First-principles data

amorphous In-Ga-Zn oxide (In:Ga:Zn = 1:4:1), O atom (bonded to 2 Ga and 1 Zn; to 1 In, 1 Ga and 2 Zn without the defect; 3.48 Å from the defect) at an O vacancy (charge +2; the missing O was bonded to 1 In and 2 Ga; nearest metals Ga at 2.6 Å, In at 2.7 Å, Ga at 3.1 Å, Ga at 3.3 Å and Zn at 3.4 Å) / HSE06 on r2SCAN geometries (remark: such values missed their lab check; a learned potential made the glass; includes a lasting rearrangement of the glass) / ¹⁷O NMR quadrupolar coupling parameter C_Q: -5.77 MHz
amorphous InGaZnO4, O atom (neighbours Ga at 1.93 Å (which has 4 O), Zn at 1.96 Å (3 O), In at 2.13 Å (5 O), In at 2.48 Å (5 O); 2.03 Å from the defect) at an O vacancy (charge +2; the missing O was bonded to 2 In and 1 Zn; nearest metals In at 1.9 Å, In at 2.3 Å, Zn at 2.4 Å, Ga at 3.4 Å and Ga at 3.5 Å) / r2SCAN (remark: such values missed their lab check; a learned potential made the glass; includes a lasting rearrangement of the glass) / ¹⁷O NMR quadrupolar coupling parameter C_Q: -0.98 MHz / η (EFG): 0.35
In-Zn-O in the amorphous phase (In:Zn at. ratio 1:2), O atom (bonded to 1 In and 3 Zn; 2.49 Å from the defect) at an O vacancy holding one H (charge -1; as H on metal; the missing O was bonded to 1 In and 3 Zn; nearest metals In at 1.9 Å, Zn at 1.9 Å, Zn at 2.3 Å, Zn at 2.4 Å and Zn at 3.6 Å) / r2SCAN (remark: such values missed their lab check; a learned potential made the glass; it may ionize in a larger cell; metals trap two of the electrons, and in HSE06 such forms are almost never as stable as charge +1) / ¹⁷O NMR quadrupolar coupling parameter C_Q: -0.76 MHz / η (EFG): 0.87
a-InGaZnO (In:Ga:Zn = 2:3:1), O atom (bonded to 1 In and 2 Ga; 2.98 Å from the defect) at an O vacancy holding one H (charge -1; as H on metal; the missing O was bonded to 1 In and 2 Ga; nearest metals Ga at 1.6 Å, Ga at 2.2 Å, In at 2.5 Å, Ga at 2.7 Å and Ga at 3.5 Å) / HSE06 on r2SCAN geometries (remark: such values missed their lab check; a learned potential made the glass; it may ionize in a larger cell; metals trap two of the electrons, and in HSE06 such forms are almost never as stable as charge +1) / ¹⁷O NMR quadrupolar coupling parameter C_Q: 5.12 MHz